PF2* → PF* + F* on Co/Si-terminated CoSi(100) by optB88-vdW//rev-vdW-DF2 (remark: not checked against measurements) => reaction energy E_rxn, non-interacting separate adsorbates -0.45 eV
nitrogen substituting for oxygen in amorphous indium gallium oxide with In:Ga = 1:5, at an O site with original Ga–O bond lengths of 1.80, 1.85 and 1.95 Å, E_F at the CBM, referenced to ½N2 and ½O2 by HSE (remark: a learned potential made the glass; not checked against measurements, and a related check on crystals missed; one site in one model) => formation energy at charge +1 6.77 eV, formation energy at charge -1 3.96 eV
the gas-phase dissociative electron attachment e⁻ + SnMeCl → SnMe + Cl⁻ by ωB97M-V//ωB97X-D3(BJ) (remark: not checked against measurements) => 0 K thermochemical threshold energy 0.41 eV
H-covered Ge(001)-2×1, reaction H* + H* → H2(g) (recombinative desorption) at the two atoms of one dimer (Ge-H and Si-H), surface supercell of 2.56 nm² by RPBE//r2SCAN+rVV10 (remark: r2SCAN+rVV10 missed its lab check on barriers; a higher saddle may lie on the way; other bonds change too; the surface rearranged as it relaxed) => energy barrier 2.00 eV, E_a,rev (from adsorbed products) 0.74 eV
amorphous MoO3 with 4.1 × 10¹⁴ OH/cm² (model of Mo native oxide), MoCl5 adsorbed on a full inhibitor layer of butanethiol (bound by BuSH + OH* → C4H9S* + H2O; 4.1 per nm²), supercell area of 1.46 nm² by rev-vdW-DF2//r2SCAN+rVV10 (remark: not checked against measurements; one patch of a glass that a learned potential made) => molecular adsorption energy (negative if bound) -0.69 eV
gaseous In(OiPr)3, name: triisopropoxoindium by ωB97M-V//ωB97X-D3(BJ) => O 2p contribution to the orbital from which the electron is removed in vertical ionisation 75 %, C 2p contribution to the orbital from which the electron is removed in vertical ionisation 17 %, RMS radius of the vertically ionized orbital 1.6 angstrom
(101)-oriented α-cristobalite SiO2 with a single-silanol surface concentration of 4.9 × 10¹⁴ cm⁻², C atom (in C10H12HfLaO3; bonded to H, 2 C and La; one of 10 alike) of the adsorbed product of the step Hf-O-H* + LaCp3 → Hf-O-La(C5H5)2* + CpH (earlier: HfCl4 binds at O-H and loses Cl as HCl, then H2O replaces the grafted group's Cl with OH, releasing HCl (three times)), adsorbate coverage of 0.61 per nm² by HSE06 ΔSCF on r2SCAN+rVV10 geometries (remark: not checked against measurements; the product may have lower forms; less sure, as electrons probably drifted into a level that the hole pulls down) => core-level C 1s binding-energy shift (relative to C bonded to H, 2 C and La in gaseous LaCp3) 0.11 eV
Ga2O3 (amorphous), Ga atom (with a share of the trapped electrons; neighbours O at 1.90, 1.96 and 1.99 Å; nearest metal Ga at 2.49 Å; 1.62 Å from the defect) at an O vacancy (charge 0; the missing O was bonded to 3 Ga; nearest metals Ga at 1.6 Å, Ga at 1.6 Å, Ga at 3.0 Å, Ga at 3.1 Å and Ga at 3.8 Å) by HSE06 ΔSCF on r2SCAN geometries (remark: not checked against measurements; a learned potential made the glass) => Ga 2p binding energy relative to the average for gallium in the defect-free film -0.10 eV
the reaction SiCl3I* → SiCl2I* + Cl* on Ru/Si-terminated CsCl-type RuSi(110) by r2SCAN+rVV10//rev-vdW-DF2 (remark: the same calculation in rev-vdW-DF2 missed its lab check; only an estimate, as no saddle converged) => forward barrier E_a,fwd, referenced to the adsorbed reactant 0.31 eV, transition-state energy relative to the gas-phase reactant -0.53 eV
bare cobalt (0001) substrate, band of the antisymmetric C-H stretch of CH2 bonded to C and S (mixed with the antisymmetric C-H stretch of CH3 bonded to C; one mode per cell) at the reacting site after the step EtSH → SEt* + H* (EtSH dissociates at a bond to H), simulation cell of 0.8 nm² by r2SCAN+rVV10 (remark: the product may have lower forms) => mean bond distance of the stretching bonds 1.092 angstrom, longitudinal interatomic force constant (Cartesian IFC) of the bond 30.6 eV/Å², proportion of the band due to the named motion 76 %
W(110) (clean surface), tetrakis(dimethylamido)hafnium adsorbed on a full inhibitor layer of benzenethiol (bound by PhSH → C6H5* + S* + ½ H2; 2.0 per nm²), less one molecule per cell,, 1.48 nm² slab cell, gas phase at 10 Pa by transition-state theory on r2SCAN+rVV10 (remark: not checked against measurements; with estimated vibrations) => log10 θ_eq of the intact molecule at 250 °C, neglecting reactions -2.3
AlMe2Cl adsorbed on the bare Pd(111) surface, 0.95 intact molecules per nm² by rev-vdW-DF2 (remark: the same calculation in r2SCAN+rVV10 missed its lab check; partly dissociated, with a bond stretched by over 18%; counts from the monomer, though the vapour can be largely dimers) => energy of adsorption, negative when adsorption is favorable -1.90 eV